{"compound": "Au4Pb2P3Sb", "space_group": "Cm", "system": "+2% uniaxial strain along [100], other dimensions held", "method": "PBEsol", "remark": "doubtful", "energy relative to the unstrained cell [meV/atom]": 4.545}
{"compound": "Pt2MoNb", "space_group": "Pm, No. 6", "system": "+2% (001) biaxial strain, out-of-plane dimension fixed", "method": "r2SCAN", "remark": "doubtful", "energy relative to the unstrained cell [meV/atom]": 21.39}
{"compound": "Al3In3AsSb5", "space_group": "Pmm2, No. 25", "system": "+2% (001) biaxial strain, out-of-plane dimension fixed", "method": "PBEsol", "energy relative to the unstrained cell [meV/atom]": 8.286, "mean in-plane stress, positive in tension [GPa]": 2.068}
{"compound": "Sn2TiS2Se4", "space_group": "P3m1, No. 156", "system": "-2% uniaxial deformation along [11-20]", "method": "PBE+D3(BJ)", "energy relative to the unstrained cell [meV/atom]": 3.284, "uniaxial stress, positive in tension [GPa]": -2.255}